{"compound": "tetragonal Ca2AgCuS2F2", "space_group": "P-4m2, no. 115", "method": "rSCAN", "me* [m_0]": 0.37}
{"compound": "CdB2GeO6", "space_group": "R-3", "method": "HLE16", "me* [m_0]": 0.60}
{"compound": "orthorhombic ordered Mg0.25Hg0.25Zn0.5Te", "space_group": "Amm2, no. 38", "method": "LAK", "me* [m_0]": 0.09}
{"compound": "orthorhombic AgAu3Bi4O8", "space_group": "Imm2, no. 44", "method": "mBJ", "me* [m_0]": 0.46}
{"compound": "monoclinic K2SrZn2S4", "space_group": "C2/m, no. 12", "method": "vdW-DF2", "me* [m_0]": 0.26}
{"compound": "AgSb2BiSe6", "system": "freestanding sheet", "method": "LDA", "me* [m_0]": 0.09}
{"compound": "hexagonal SrNiO3", "space_group": "P63/mmc", "system": "+0.8% biaxial strain in the (11-20) plane", "method": "r²SCAN", "remark": "doubtful", "me* [m_0]": 1.39}
{"compound": "triclinic C18H14O2Se2", "space_group": "P-1, no. 2", "method": "rVV10", "remark": "doubtful", "me* [m_0]": 1.09}
{"compound": "Bi2Te3", "space_group": "P-3m1", "method": "LDA", "me* [m_0]": 0.10, "observed": "Bi2Te3 (tetradymite, R-3m): electron mass = 0.58 m_e (density-of-states)"}
{"compound": "rhombohedral BeMg4S5", "space_group": "R3m, no. 160", "method": "r²SCAN", "me* [m_0]": 0.43}
{"compound": "ZrSnS2Se2", "space_group": "P3m1", "system": "-1.2% biaxial strain in the (0001) plane", "method": "rev-vdW-DF2", "me* [m_0]": 0.40}
{"compound": "orthorhombic PbH3Br", "space_group": "Cmc21, no. 36", "system": "at 5 GPa", "method": "rVV10", "me* [m_0]": 0.24}